DFT results

amorphous InGaZnO4 of low density (4.75 g/cm³), In atom (with a share of the trapped electrons; neighbours O at 2.17, 2.30 and 2.51 Å; nearest metal Zn at 3.14 Å; 3.22 Å from the defect) at an O vacancy holding one H (charge -1; as H on metal; the missing O was bonded to 2 In, 1 Ga and 1 Zn; nearest metals Zn at 2.1 Å, Ga at 2.2 Å, In at 2.6 Å, Ga at 3.2 Å and In at 3.2 Å)
functional: r2SCAN
remark: not checked against measurements; a learned potential made the glass; it may ionize in a larger cell; metals trap two of the electrons, and in HSE06 such forms are almost never as stable as charge +1; includes a lasting rearrangement of the glass; without the cell's charged background, about 0.2 eV higher per unit of positive charge; with the core hole its sign may differ
ΔE<sub>B</sub>(In 1s, initial state) with respect to the pristine-film In average: -0.43 eV
initial-state indium 1s core-electron binding energy minus that of the same atom without the defect: -0.41 eV